Simulation summary

| Crystal | Theory | Remark | ΔE of reaction with adsorbates at infinite separation [eV] |
|---|---|---|---|
| the reaction MoH2(EtCp)* → MoH(EtCp)* + H* on Mo(110) | r2SCAN+rVV10//rev-vdW-DF2 | this method puts whole depositions too far uphill | -0.13 |
| splitting of an adsorbed N2H4 molecule into 2 NH2 adspecies on Ru(10-15) | rev-vdW-DF2 | not checked against measurements | -2.42 |